DFT results

When Sc2Pd3Cu4 [C2/m] is calculated with r²SCAN, the small-sphere absorption in water over the 400–700 nm range is 13 μm²/μm³ and the small-sphere absorption in water over the 700–1350 nm range is 7.4 μm²/μm³. We ran r²SCAN on CuTa<sub>4</sub>Te<sub>4</sub>Se<sub>4</sub> [F-43m] and found that its small-sphere absorption in water over the 400–700 nm range is 8.0 μm²/μm³ and its small-sphere absorption in water over the 700–1350 nm range is 9.8 μm²/μm³. When LaNi<sub>2</sub>Bi<sub>2</sub> [P4/nmm] is calculated with r²SCAN, the small-sphere absorption in water over the 400–700 nm range is 16 μm²/μm³ and the small-sphere absorption in water over the 700–1350 nm range is 7.0 μm²/μm³. When Mg<sub>2</sub>In<sub>5</sub>Bi [Pbam] is calculated with r²SCAN, the small-sphere absorption in water over the 400–700 nm range is 5.9 μm²/μm³ and the small-sphere absorption in water over the 700–1350 nm range is 1.3 μm²/μm³. We ran r²SCAN on CaCuAu [C2/m] and found that its small-sphere absorption in water over the 400–700 nm range is 25 μm²/μm³ and its small-sphere absorption in water over the 700–1350 nm range is 7.7 μm²/μm³. When La2CuSiN [P21/m] is calculated with r²SCAN, the small-sphere absorption in water over the 400–700 nm range is 15 μm²/μm³ and the small-sphere absorption in water over the 700–1350 nm range is 8.0 μm²/μm³. We ran r²SCAN on Y<sub>5</sub>SnS<sub>4</sub> [I4/m] and found that its small-sphere absorption in water over the 400–700 nm range is 21 μm²/μm³ and its small-sphere absorption in water over the 700–1350 nm range is 20 μm²/μm³. When Y5MgRu4 [P4/mmm] is calculated with r²SCAN, the small-sphere absorption in water over the 400–700 nm range is 20 μm²/μm³ and the small-sphere absorption in water over the 700–1350 nm range is 7.4 μm²/μm³. We ran r²SCAN+rVV10 on La<sub>3</sub>HfBi<sub>5</sub> [P6<sub>3</sub>/mcm] and found that its small-sphere absorption in water over the 400–700 nm range is 12 μm²/μm³ and its small-sphere absorption in water over the 700–1350 nm range is 4.7 μm²/μm³. When HfZr5N4 [C2/m] is calculated with r²SCAN, the small-sphere absorption in water over the 400–700 nm range is 19 μm²/μm³ and the small-sphere absorption in water over the 700–1350 nm range is 5.5 μm²/μm³. We ran r²SCAN on Mg<sub>2</sub>HfZr<sub>4</sub> [Cmmm] and found that its small-sphere absorption in water over the 400–700 nm range is 16 μm²/μm³ and its small-sphere absorption in water over the 700–1350 nm range is 3.9 μm²/μm³. When LaPtAu4 [R3m] is calculated with r²SCAN, the small-sphere absorption in water over the 400–700 nm range is 16 μm²/μm³ and the small-sphere absorption in water over the 700–1350 nm range is 4.2 μm²/μm³. When Zr3ZnAl2 [P4/mmm] is calculated with r²SCAN, the small-sphere absorption in water over the 400–700 nm range is 15 μm²/μm³ and the small-sphere absorption in water over the 700–1350 nm range is 6.2 μm²/μm³. When YPdPtAl [P-6m2] is calculated with r²SCAN, the small-sphere absorption in water over the 400–700 nm range is 26 μm²/μm³ and the small-sphere absorption in water over the 700–1350 nm range is 4.7 μm²/μm³. When Ba<sub>2</sub>RhGa<sub>2</sub> [C2/m] is calculated with r²SCAN, the small-sphere absorption in water over the 400–700 nm range is 24 μm²/μm³ and the small-sphere absorption in water over the 700–1350 nm range is 6.4 μm²/μm³. When ScPtAu<sub>2</sub> [P4mm] is calculated with r²SCAN, the small-sphere absorption in water over the 400–700 nm range is 10 μm²/μm³ and the small-sphere absorption in water over the 700–1350 nm range is 6.7 μm²/μm³.